DFT results

[r2SCAN+rVV10] Ni2AgZn (P4/mmm), at 6 GPa: DOS within ~0.2 eV of EF = 0.364 states/eV per atom, mean magnitude of the group velocity on the Fermi surface = 5.300 10⁵ m/s
[r2SCAN+rVV10] Ti2SbS (No. 160): calculated Eg = 0.00 eV
[PBEsol] Ti2CoN (Cmcm): V/N = 11.2 Å³ per atom
[PBEsol] Al2WO6 (aluminum tungsten oxide) (No. 162) (remark: without LO-TO splitting): highest phonon wavenumber at q = 0 (without LO–TO splitting) = 860 cm-1
[PBEsol] LiAg2AlF6 (lithium silver aluminum fluoride) (No. 225): me* = 0.45 m₀
[PBEsol] Zr3N2 (zirconium nitride) (No. 166), -2.4% uniaxial strain along [1-100]: lowest zone-centre optic mode frequency (negative when imaginary) = 114.8 cm-1
[PBEsol] ScSbS (No. 129): elastic constant C33 = 115.5 GPa, elastic constant C44 = 26.54 GPa, Drude plasma energy ħω_p averaged over directions = 5.474 eV, basal-plane Drude plasma energy ħω_p = 6.641 eV, bare c-axis plasma frequency ωp,c = 1.299 eV, ρ × λ (directional average) = 14.16 10⁻¹⁶ Ω m²
[PBEsol] In3Zn3La3EuCa2 (No. 44): enthalpy of formation = -0.39 eV per atom
[PBEsol] VMn3In2C2 (P3m1): transverse wave speed cT in a polycrystalline solid = 3.413 km/s, θD^el = 487.8 K
[PBEsol] SrRuNiSi2 (strontium ruthenium nickel silicide) (No. 119): bulk modulus = 98 GPa
[PBEsol] CuAg3In2 (P2/m) (remark: doubtful: it relaxed to a cell whose proportions differ from the given one's by over 8%): bulk resistivity at room temperature = 7.4 μΩ cm
[PET-OMAD-S+D3(BJ) (machine-learned potential)] YBrCl2 (P1) (remark: without LO-TO splitting): highest phonon wavenumber at q = 0 (without LO–TO splitting) = 270 cm-1
[r2SCAN] ZnN6 (zinc nitride) (No. 5), -2.4% biaxial strain in the (001) plane: V/N = 13.6 Å³ per atom
[PBEsol] LaCoNiAs2 (lanthanum cobalt nickel arsenide) (No. 119) (remark: without LO-TO splitting): highest phonon wavenumber at q = 0 (without LO–TO splitting) = 253 cm-1
[r2SCAN] Sn2GeSiO8 (No. 12): bulk modulus = 243 GPa
[PBEsol] KNaTiWN4 (I-4): me* = 1.06 m₀